According to SevenNet-0 (machine-learned potential), In3GaAs2NSb (Cm, No. 8) (remark: doubtful: the cell and its end members may not have kept one structure) has an alloy formation enthalpy from the Cm parent compounds In3GaAs3Sb and In3GaN3Sb of 116.6 meV per atom.